First-principles data

r2SCAN+rVV10 run on atomic S adsorbed on Ir(111), with a quarter layer of O in fcc hollows (2×2), coverage 0.98 per nm² finished: q_ads (Bader, net) = -0.18 e, change in work function on adsorption (ΔΦ) = -0.14 eV, adsorbate magnetic moment, Hirshfeld spin analysis, magnitude = 0.00 Bohr magnetons
HSE06 on r2SCAN+rVV10 geometries run on non-polar orthorhombic (Pbcn) HfO2 with uncompensated vacancies on 4.69% of the O sites, stress-free, Hf32O61 cell (remark: not checked against measurements) finished: E_HOMO − E_HOMO(polar Pca2_1 phase), anion-aligned = -0.08 eV, conduction band minimum relative to that of the polar Pca21 phase (aligned at the anions) = 0.01 eV
one-shot HSE06 on r2SCAN+rVV10 orbitals and geometries run on unsupported 8-cation-layer HfO2 (011) slab cleaved from the monoclinic P21/c phase, with 2 H2O taken up on each face per 37 Å² cell (remark: not checked against measurements; sensitive to the arrangement of H; the k-mesh can miss a band edge) finished: E_vac − E_VBM averaged over both surfaces = 7.54 eV, E_ea averaged over the two sides = 1.65 eV, calculated energy band gap (counting any surface states) = 5.90 eV
PBEsol ΔSCF on r2SCAN+rVV10 geometries run on α-cristobalite SiO2(101) with 4.9 single silanols per nm², surface O atom (bonded to Si, and to Mo of the adsorbate; 0.5 Å below the adsorbate-free surface's top heavy atom) beside the adsorbed product of the step O-MoCl4* + NH3 → O-MoCl3(NH2)* + HCl (earlier: MoCl5 binds at O-H and loses Cl as HCl), coverage 0.61 per nm² (remark: its lab check passed, but had no case like this; the product may have lower forms) finished: E_B(O 1s) (adsorbate-free surface E_vac = 0, calibrated to one experimental line) = 538.34 eV, O 1s core-level shift with respect to the substrate line = 0.40 eV
PBEsol ΔSCF on r2SCAN+rVV10 geometries run on a-Al2O3 (7.2 OH/nm²), surface Al atom (bonded to 5 O, and to O of the adsorbate; 1.9 Å below the adsorbate-free surface's top heavy atom) beside intact adsorbed SiMe3(OEt), coverage 0.90 per nm² (remark: its lab check passed, but had no case like this; one small patch, and a learned potential made the glass; the surface is metastable, as it has a lower form) finished: Al 2p3/2 core-level shift with respect to the substrate line = 0.73 eV
B2GP-PLYP-D3(BJ)//ωB97X-D3(BJ) run on gas-phase dissociative electron attachment e⁻ + SiF2(OMe) → SiF(OMe)⁻ + F (remark: not checked against measurements) finished: 0 K thermochemical threshold energy = 4.56 eV
HSE06 on r2SCAN geometries run on amorphous In-Ga-Zn-O (In:Ga:Zn = 3:1:1), Zn atom (bonded to 4 O; 2.50 Å from the defect) at interstitial H (charge -1; as H on metal; nearest metals Zn at 1.7 Å, In at 1.9 Å, Zn at 2.5 Å, Ga at 3.0 Å and In at 3.1 Å) (remark: such values missed their lab check; a learned potential made the glass; usually not the lowest form at this charge) finished: nuclear quadrupole coupling constant C_Q of ⁶⁷Zn = -18.6 MHz
PBEsol ΔSCF on r2SCAN+rVV10 geometries run on a-InGaZnO4 (6.9 OH/nm²), surface Ga atom (bonded to 4 O; 1.6 Å below the adsorbate-free surface's top heavy atom) beside the adsorbed product of the step O-ZnEt* + H2O → O-Zn(OH)* + C2H6 (earlier: ZnEt2 binds at O-H and loses Et as C2H6), coverage 0.86 per nm² (remark: its lab check passed, but had no case like this; one small patch, and a learned potential made the glass; the surface is metastable, as it has a lower form; its calibration, in a metal, may not carry over; the product may have lower forms) finished: E_B(Ga 2p3/2) (adsorbate-free surface E_vac = 0, calibrated to one experimental line) = 1122.03 eV